formula	symmetry	case	method	result
gallium aluminum antimonide GaAlSb2	Pm	[010] axis strained uniaxially by -0.8%	GGA-PBEsol	length of lattice vector a 7.527 Å; length of lattice vector b 4.321 Å; lattice parameter c 10.64 Å; crystallographic density Dx 4.900 g/cm3; mean nearest-neighbour distance 2.651 Å; smallest first-neighbour distance of gallium 2.642 Å
In2CO	R-3m	[0001] axis strained uniaxially by -1.6%	GGA-PBE	length of lattice vector a 3.440 Å; lattice parameter c 16.26 Å; crystallographic density Dx 7.701 g/cm3; mean nearest-neighbour distance 2.376 Å; smallest first-neighbour distance of oxygen 2.466 Å; distance from O to its farthest first-shell neighbor 2.466 Å